Calculated properties

## interstitial H in amorphous In-Sn-Zn oxide (In:Sn:Zn = 3:1:2), Fermi level at the conduction band minimum, against ½H2
DFT-HSE06 results
remark: a learned potential made the glass; the activation energy is too high, to judge by measurements on In-Ga-Zn oxides
inter-sample standard deviation of the lowest formation energy plus the long-range migration barrier, charge state +1: 0.11 eV

## hydrogen interstitial (H_i) in amorphous In-Zn oxide with In:Zn = 5:1, Fermi level at the conduction band minimum, against ½H2
DFT-r2SCAN results
remark: a learned potential made the glass; the activation energy is too high, to judge by measurements; some of HISS's saddles weren't converged
inter-sample standard deviation of the lowest formation energy plus the long-range migration barrier, charge state +1: 0.08 eV

## H at an interstitial site of a-InGaSnZnO (In:Ga:Sn:Zn = 2:1:1:2), Fermi level at the conduction band minimum, against ½H2
HISS results
remark: a learned potential made the glass; the activation energy is too high, to judge by measurements on In-Ga-Zn oxides
inter-sample standard deviation of the lowest formation energy plus the long-range migration barrier, charge state +1: 0.14 eV

## hydrogen interstitial (H_i) in amorphous In-Ge oxide with In:Ge = 5:1, Fermi level at the conduction band minimum, against ½H2
HSE06 (relaxed in HSE06) results
remark: a learned potential made the glass; the activation energy is too high, to judge by measurements on In-Ga-Zn oxides
inter-sample standard deviation of the lowest formation energy plus the long-range migration barrier, charge state +1: 0.17 eV

## hydrogen interstitial (H_i) in amorphous Ga-Zn oxide with Ga:Zn = 2:1, Fermi level at the conduction band minimum, against ½H2
DFT-r2SCAN results
remark: a learned potential made the glass; the activation energy is too high, to judge by measurements
inter-sample standard deviation of the lowest formation energy plus the long-range migration barrier, charge state +1: 0.17 eV